DFT results

With PBEsol + Landauer transport, we obtain for Ti at the (10-12)[1-210] symmetric tilt grain boundary in hcp Ru (substituting for Ru, 5.84 solute atoms per nm²) (remark: the same calculation in r2SCAN missed its lab check on pure metals' clean boundaries; may not be converged) a solute contribution to the specific grain boundary resistance of 0.12 fΩ m², an area-specific resistance of 0.664 fΩ m², an average electron reflection coefficient of 53.5 % and a G/A (Landauer) of 0.8055 ×10¹⁵ S/m².
With r2SCAN + Landauer transport, we obtain for the H-doped Σ17(530)[001] symmetric tilt grain boundary in bcc Mo (solute in interstitial positions, 1.15 per nm² of boundary area) (remark: this method missed its lab check on pure metals' clean boundaries; may not be converged) a solute contribution to the specific grain boundary resistance of -0.024 fΩ m², an area-specific resistance of 0.837 fΩ m², an average electron reflection coefficient of 50.0 % and a G/A (Landauer) of 0.5981 ×10¹⁵ S/m².
With r2SCAN + Landauer transport, we obtain for Ru at the Σ5 (310)[001] symmetric tilt grain boundary in fcc Cu (substituting for Cu, 4.95 solute atoms per nm²) (remark: this method missed its lab check on pure metals' clean boundaries; what a magnetic solute adds depends strongly on the functional; the functionals differ on the solute's moment; may not be converged) a solute contribution to the specific grain boundary resistance of 0.465 fΩ m², an area-specific resistance of 0.617 fΩ m², an average electron reflection coefficient of 41.4 % and a G/A (Landauer) of 0.6703 ×10¹⁵ S/m².